* YSc2Al2N5 (R3m), R3m-type order, 30% pairs of dissimilar atoms: PET-OMAD-S (machine-learned potential) volume per atom 10.6 Å³/atom
* TiZrCu (I4mm): DFT (PBE) volume per atom 17.5 Å³/atom